r2SCAN+rVV10 gives an isolated slab with 5 metal-atom layers built from bulk P42/nmc Hf0.5Zr0.5O2 in the (101) orientation (indexed on a 3.6 × 3.6 × 5.2 Å cell, Hf and Zr in alternate planes, with 1 HF taken up on each face per 45 Å² cell) (remark: not checked against measurements; sensitive to the arrangement of H) an effective coordination number CN_eff for cation plane 1, starting from the termination with the higher vacuum level of 5.9, an effective coordination number CN_eff for cation plane 2, starting from the termination with the higher vacuum level of 6.8, an effective coordination number CN_eff for cation plane 3, starting from the termination with the higher vacuum level of 6.8, an effective coordination number CN_eff for cation plane 4, starting from the termination with the higher vacuum level of 6.8 and an effective coordination number CN_eff for cation plane 5, starting from the termination with the higher vacuum level of 5.9. r2SCAN+rVV10 predicts that a free-standing (111) film of 5 cation layers cut from monoclinic (P21/c) ZrO2 (with 1 HCl taken up on each face per 49 Å² cell) (remark: not checked against measurements) has an eff. coordination no., cation layer 1 from the surface, avg. of both faces of 5.9, an eff. coordination no., cation layer 2 from the surface, avg. of both faces of 6.6 and an eff. coordination no., cation layer 3 from the surface, avg. of both faces of 6.7. r2SCAN+rVV10 gives an isolated slab with 6 metal-atom layers built from bulk P42/nmc HfO2 in the (110) orientation (indexed on a 3.6 × 3.6 × 5.2 Å cell, with 1 H2O taken up on each face per 26 Å² cell) (remark: not checked against measurements; it may have no barrier to the lower form; sensitive to the arrangement of H; only metastable) an effective coordination number CN_eff for cation plane 1, starting from the termination with the higher vacuum level of 6.2, an effective coordination number CN_eff for cation plane 2, starting from the termination with the higher vacuum level of 7.1, an effective coordination number CN_eff for cation plane 3, starting from the termination with the higher vacuum level of 6.6, an effective coordination number CN_eff for cation plane 4, starting from the termination with the higher vacuum level of 6.6, an effective coordination number CN_eff for cation plane 5, starting from the termination with the higher vacuum level of 6.9 and an effective coordination number CN_eff for cation plane 6, starting from the termination with the higher vacuum level of 6.2.